harmonic transition-state theory on r2SCAN+rVV10//rev-vdW-DF2 gives the reaction Rh(acac)(cod)* → Rh(acac)* + cod* on Rh(111) precovered with 0.6 acac per nm² (1.57 nm² cell, acac: acetylacetonate, cod: 1,5-cyclooctadiene) (remark: the same calculation in rev-vdW-DF2 missed its lab check on clean surfaces' barriers; DFT didn't follow the whole path; the slab's lower magnetic state isn't used; may be too fast, as any rise to the separated fragments isn't counted) a log₁₀ of the forward rate constant kf (s⁻¹) at 200 °C of -5.7, a log₁₀ of the forward rate constant kf (s⁻¹) at 300 °C of -2.1, a log₁₀ of the forward rate constant kf (s⁻¹) at 400 °C of 0.5 and a log10 of the probability of reaction per impinging gas molecule at 300 °C, provided the layer does not block it of 0.0.